DFT results

Calculations on Fe5Pd in P4/mmm with r2SCAN (remark: the magnetic order is undecided) yield a total magnetic moment per atom of 2.41 μB/atom.
Calculations on La2Pd2In in P4/mbm with r2SCAN yield a total magnetic moment per atom of 0.00 μB/atom.
With r2SCAN, we obtain for ZrAl3-type MgPd3 a total magnetic moment per atom of 0.00 μB/atom.
Calculations on AlSi3C3N in Pm with SCAN yield a total magnetic moment per atom of 0.00 μB/atom.
With HSE06, we obtain for double perovskite Ca3TeO6 a total magnetic moment per atom of 0.00 μB/atom.
With r2SCAN+rVV10, we obtain for PbPr2S4 in I-42d (remark: 4f moments left out) a total magnetic moment per atom of 0.00 μB/atom.
With r2SCAN+U, we obtain for NaFeSnO4 in Pmc21 a total magnetic moment per atom of 0.00 μB/atom.
Calculations on TbScS3 in Pnma with r2SCAN+rVV10 (remark: 4f moments left out) yield a total magnetic moment per atom of 0.00 μB/atom.